DFT results

At the r2SCAN+rVV10 level, the ligand transfer F* + SiHCl(CH3)2 → H* + SiFCl(CH3)2, which hands H to a top Al atom (originally bonded to 2 O and 2 F) on amorphous Al2O3 surface with an F coverage of 7.2 nm⁻² (surface area of 1.11 nm² per cell) (remark: one patch of a glass that a learned potential made; the surface is metastable, as it has a lower form) shows a bond length of the newly formed H–Al bond in the product state of 1.56 Å.

At the r2SCAN+rVV10 level, the ligand transfer F* + SiHCl(CH3)2 → H* + SiFCl(CH3)2, which hands H to the added Al atom (originally bonded to 5 F) on α-AlF3(01-12) carrying one AlF3 adspecies (surface area of 1.92 nm² per cell) shows a bond length of the newly formed H–Al bond in the product state of 1.55 Å.